ωB97M-V//r2SCAN+rVV10 gives the reaction SiH2Cl2(g) → SiH2Cl* + Cl* (dissociative adsorption) at the two atoms of one dimer (bare Ge and bare Ge) on otherwise H-covered Si(001)-2×1 (2.36 nm² cell) (remark: not checked against measurements) an adsorption energy of the reactant before it reacts (negative values mean binding) of -0.53 eV and a product energy referenced to the separated reactants of -1.79 eV.

ωB97M-V//r2SCAN+rVV10 gives the reaction O-ZnEt* + H2O → O-Zn(OH)* + C2H6 (co-reactant's ligand exchange; following O-H* + ZnEt2 → O-ZnEt* + C2H6; the grafted Zn is bonded to one O and one OH of the surface) on hydroxylated bixbyite In2O3(111) with 3.4 bridging OH/nm² (1.78 nm² cell) (remark: not checked against measurements) an adsorption energy of the reactant before it reacts (negative values mean binding) of -1.02 eV, a net reaction energy including product desorption, from separated reactants to separated products of -0.42 eV, a reaction energy at the most stable site found, from separated reactants to separated products of -0.63 eV, a ΔE_rxn from the separated reactants to the adsorbed products, prior to desorption of -0.79 eV and an energy required to desorb the gaseous product of 0.37 eV.

r2SCAN+rVV10 gives the reaction O-H* + WF6 → O-WF5* + HF (first ligand exchange) on alpha-cristobalite SiO2 (101) surface, single silanol coverage 4.9 /nm² (1.63 nm² cell) (remark: not checked against measurements) an adsorption energy of the reactant before it reacts (negative values mean binding) of -0.36 eV, a net reaction energy including product desorption, from separated reactants to separated products of -0.10 eV, a reaction energy at the most stable site found, from separated reactants to separated products of -0.17 eV, a ΔE_rxn from the separated reactants to the adsorbed products, prior to desorption of -0.39 eV and an energy required to desorb the gaseous product of 0.29 eV.

rev-vdW-DF2//r2SCAN+rVV10 predicts that the reaction AsH3(g) → AsH2* + H* (dissociative adsorption) at the two atoms of one dimer (bare Si and bare Si) on adsorbate-free Si(001)-(2×1) strained biaxially by −1.5% in the surface plane (2.29 nm² cell) (remark: not checked against measurements) has an adsorption energy of the reactant before it reacts (negative values mean binding) of -0.86 eV and a product energy referenced to the separated reactants of -2.25 eV.

r2SCAN+rVV10 predicts that the reaction O-ZnEt* + O3 → O-Zn(OOOEt)* (oxidant's insertion; following O-H* + ZnEt2 → O-ZnEt* + C2H6; the grafted Zn is bonded to one O and one OH of the surface) on hydroxylated wurtzite ZnO(0001), OH_br density = 5.6 nm⁻² (br = bridging) (1.08 nm² cell) (remark: not checked against measurements; an electron probably moves on adsorption; its electronic state is in doubt; the polar slab has an unscreened field; the surface has already gained unpaired spins) has an adsorption energy of the reactant before it reacts (negative values mean binding) of -1.82 eV.

rev-vdW-DF2//r2SCAN+rVV10 predicts that the reaction PH3(g) → PH2* + H* (dissociative adsorption; PH2 goes to the Si atom and H to the As atom) at the two atoms of one dimer (bare Si and bare As) on clean Si(001)-2×1 (2.36 nm² cell) (remark: not checked against measurements; the adsorbed state is at another site) has an adsorption energy of the reactant before it reacts (negative values mean binding) of -1.15 eV.

HSE06-D3(BJ)//r2SCAN+rVV10 with a ωB97M-V cluster correction gives the etch step (*N)2(*NH)SiF + H2O(g) → (*N)2SiF(OH)···*NH2 (H2O adding across the Si-N back bond (to *NH); biaxially strained by -4%) on β-Si3N4(0001) with a mixed termination of 6.0 NH2 nm⁻² and 6.0 NH nm⁻² (1.38 nm² cell) (remark: not checked against measurements) a ΔE_ads prior to reaction (< 0 when bound) of -0.43 eV and a relative energy of the product (separated reactants = 0) of 0.75 eV.

ωB97M-V//r2SCAN+rVV10 predicts that the reaction O-AlCl2* + H2O → O-AlCl(OH)* + HCl (co-reactant's ligand exchange; following O-H* + AlCl3 → O-AlCl2* + HCl; the grafted Al is bonded to one O and two OH of the surface) on hydroxylated α-Al2O3(0001), with 15.3 bridging OH per nm² (1.37 nm² cell) (remark: not checked against measurements) has an adsorption energy of the reactant before it reacts (negative values mean binding) of -0.73 eV and a net reaction energy including product desorption, from separated reactants to separated products of 0.23 eV.

rev-vdW-DF2//r2SCAN+rVV10 predicts that the reaction H(g) + Cl* → HCl(g) (abstraction by a radical) at a surface Si atom on Cl-covered Si(001)-2×1, with one P atom just under the site (2.36 nm² cell) (remark: not checked against measurements) has an adsorption energy of the reactant before it reacts (negative values mean binding) of -0.07 eV, a net reaction energy including product desorption, from separated reactants to separated products of -1.54 eV, a ΔE_rxn from the separated reactants to the adsorbed products, prior to desorption of -1.66 eV and an energy required to desorb the gaseous product of 0.12 eV.

r2SCAN+rVV10 gives the reaction SiH4(g) → SiH3* + H* (dissociative adsorption; SiH3 goes to the C atom and H to the Si atom) at an atom of a step's edge and the lower terrace's nearest (bare C and bare Si) on H-covered 4H-SiC(0001) with bilayer steps, apart from the reacting sites (2.62 nm² cell) (remark: not checked against measurements) an adsorption energy of the reactant before it reacts (negative values mean binding) of -0.21 eV and a product energy referenced to the separated reactants of -3.27 eV.

rev-vdW-DF2//r2SCAN+rVV10 predicts that the reaction GeH4(g) → GeH3* + H* (dissociative adsorption; GeH3 goes to the N atom and H to the Ga atom) at two bonded surface atoms (bare Ga and bare N) on clean GaN(10-10) surface (1.32 nm² cell) (remark: not checked against measurements) has an adsorption energy of the reactant before it reacts (negative values mean binding) of -0.39 eV, a product energy referenced to the separated reactants of -1.82 eV and a reaction energy for the lowest-energy site found, from separated reactants to product of -2.18 eV.

rev-vdW-DF2//r2SCAN+rVV10 gives the ligand transfer Cl* + H(Me2amd) → Me2amd* + HCl (Me2amd = N,N'-dimethylacetamidinate), which hands Me2amd to a top Mg atom (originally bonded to 5 Cl) on MgCl2(10-14) (1.56 nm² cell) (remark: not checked against measurements) a ΔE_ads before reaction (negative if bound) of -1.35 eV, a ΔE_rxn (separated reactants → adsorbed products, before desorption) of 0.44 eV and an overall reaction energy for the lowest-energy surface structure found, separated reactants to separated products of 0.37 eV.

RPBE//r2SCAN+rVV10 gives the ligand transfer O* + Hacac → O-H* + acac*, which hands acac to a top Y atom (originally bonded to 5 O) on bare bixbyite-type Y2O3(111) (1.94 nm² cell) (remark: not checked against measurements) a ΔE_ads before reaction (negative if bound) of -0.09 eV, an energy of reaction, separated reactants to product of -1.01 eV and a reaction energy (from the separated reactants to the product, in the surface's lowest form found) of -1.63 eV.

RPBE//r2SCAN+rVV10 predicts that the etch step HCl(g) → Cl (on 1 Hf) + H (on 1 O) (HCl splitting its H-Cl bond, starting over Hf and O) on amorphous HfO2 (6.7 F nm⁻²) (1.19 nm² cell) (remark: not checked against measurements; one patch of a glass that a learned potential made; the surface is metastable, as it has a lower form) has a ΔE_ads before reaction (negative if bound) of 0.01 eV and an energy of reaction, separated reactants to product of -0.42 eV.

r2SCAN+rVV10 gives the ligand transfer O* + SF4 → O-SF3* + F*, which hands F to a top Co atom (originally bonded to 5 O) on clean (100) surface of CoO (1.42 nm² cell) (remark: not checked against measurements; a surface atom is also pulled from its site) a ΔE_ads before reaction (negative if bound) of -2.19 eV.

HSE06-D3(BJ)//r2SCAN+rVV10 gives the reaction N-AlMe2* + H → N-AlMe* + CH4 (ligand's removal by a hydrogen atom; following N-H* + AlMe3 → N-AlMe2* + CH4; the grafted Al is bonded to one N and one NH2 of the surface) on AlN(10-10) with NH2 on every surface Al and H on every surface N, one per atom (0.93 nm² cell) (remark: not checked against measurements) an adsorption energy of the reactant before it reacts (negative values mean binding) of -0.13 eV, a net reaction energy including product desorption, from separated reactants to separated products of -1.18 eV, a ΔE_rxn from the separated reactants to the adsorbed products, prior to desorption of -1.35 eV and an energy required to desorb the gaseous product of 0.17 eV.

r2SCAN+rVV10 predicts that the ligand transfer F* + BCl3 → Cl* + BFCl2, which hands Cl to a top La atom (originally bonded to 9 F) on LaF3(0001) (1.33 nm² cell) (remark: not checked against measurements) has a ΔE_ads before reaction (negative if bound) of -1.32 eV, a reaction energy ΔE = E(separated products) − E(separated reactants) of -0.76 eV, a ΔE_rxn (separated reactants → adsorbed products, before desorption) of -1.24 eV and an E_des(product) of 0.48 eV.

HSE06-D3(BJ)//r2SCAN+rVV10 predicts that the reaction PH3(g) → PH2* + H* (dissociative adsorption) at the two atoms of one dimer (bare Ge and bare Ge) on clean Si0.75Ge0.25(001)-(2×1) at the in-plane lattice constant of Si (−1.0% strain) (2.36 nm² cell) (remark: not checked against measurements; one random arrangement of the alloy; the adsorbed state is at another site) has an adsorption energy of the reactant before it reacts (negative values mean binding) of -1.41 eV.